DFT results

hexagonal gallium nitride, silver interstitial (Ag_{i}); r2SCAN (remark: this charge state isn't settled); Bader charge on Ag for defect charge state q = +2: 0.47 e
AgCl(100), top Ag atom (originally bonded to 4 Cl), 1.81 nm² cell; r2SCAN+rVV10 (remark: the whole slab distorted, so it may not be the real surface); QTAIM charge of the Ag atom: 0.59 e; bond length from the Ag atom to its nearest bonded surface atom: 2.55 Å
bixbyite In2O3 in Ia-3, interstitial Ag; r2SCAN; Bader charge on Ag for defect charge state q = +3: 0.93 e; Bader charge on Ag for defect charge state q = +2: 0.76 e; Bader charge on Ag for defect charge state q = +1: 0.54 e
CuAu-ordered AlAs2Ga in P-4m2, #115, silver interstitial (Ag_{i}), ordered alloy; r2SCAN; Bader charge on Ag for defect charge state q = +1: 0.07 e
zinc-blende GeSi in F-43m, #216, silver incorporated on the germanium sublattice (Ag_{Ge}); r2SCAN (remark: this charge state isn't settled); Bader charge on Ag for defect charge state q = +1: -0.44 e